DFT results

the Ti–Ge pair (neutral atoms, isolated) (lowest state found, impact parameter b = 0, vs. Ecm) was studied in scalar-relativistic MP2 (remark: not checked against measurements), where its distance of closest approach (at 1 eV) equals 1.833 Å, its distance of closest approach (at 3 eV) equals 1.744 Å, its distance of closest approach (at 10 eV) equals 1.513 Å, its distance of closest approach (at 100 eV) equals 1.004 Å, its distance of closest approach (at 300 eV) equals 0.757 Å and its distance of closest approach (at 1000 eV) equals 0.530 Å.